DFT results

formula & space group & method & net magnetization [μB per atom] \\
\hline
YNiTl & P-62m & DFT-r2SCAN & 0.0 \\